Compound, Space group, Case, Functional, Remark, Result
SnSe2/Al2Se3 heterobilayer with polar α-In2Se3-type Al2Se3, -, "1×1 cell on a 1×1 polar layer, mismatch taken up by the polar layer, as its dipole flips from pointing away from SnSe2 to pointing at it", optB86b-vdW, "not checked against measurements; rough, as the gap is nearly or fully closed", change in the electrostatic potential step ΔV (vacuum above minus vacuum below) 3.127 V; shift of the SnSe2 valence band maximum relative to that of the polar layer -1.439 eV; change in conduction band offset (SnSe2 CBM minus polar-layer CBM) -1.582 eV; average ESP shift at SnSe2 sites relative to polar-layer sites 1.438 V
gas-phase reaction MoO2(acac)2 + cyclo[NHSiH2NHSiH2] → MoO(cyclo[NSiH2NHSiH2])(acac)2(OH), -, second reactant: a molecular model of a silazane ring of two Si; surface modeled: silicon nitride; acac: acetylacetonate, PW6B95-D3(BJ)//ωB97X-D3(BJ), not checked against measurements; a structure keeps a stray imaginary mode, "enthalpy of activation at 298 K (singlet pathway, from separated reactants) 121.2 kJ/mol"
NbN (niobium nitride), "P-6m2, No. 187", Re diffusing interstitially, DFT-r2SCAN, not checked against measurements, migration barrier within the (001) plane 1.67 eV; migration barrier in all three dimensions 2.24 eV; dissolution energy of Re at the rate-limiting saddle point (reference: bulk rhenium) 13.98 eV
"Pca2₁ Hf0.5Zr0.5O2 with 3.12% Sr on cation sites, compensated by vacancies on 1.56% of O sites", -, "(111) epitaxial film, biaxial strain of 0%, alloy modelled by one Zr16Hf15SrO63 SQS, spatially uniform switching by oxygen transit through the metal planes, via Pbcm", DFT-r2SCAN, the same calculation in r2SCAN+rVV10 missed its lab check; real films switch at far lower fields, "intrinsic coercive field from the maximum slope of the switching path, forward 18.3 MV/cm; E_c (intrinsic, max. path slope, backward) 17.2 MV/cm"